rev-vdW-DF2 gives the cyclic adsorbate cyclo[CCH(O)CHCHCH] on a Cu(111) slab a nearest surface Cu distance from adsorbate O of 1.99 Å, a nearest surface Cu distance from adsorbate C of 1.95 Å, a d(O–C) in the adsorbate of 1.42 Å and a r$_{max}$(C–C), adsorbate-internal bonds of 1.54 Å.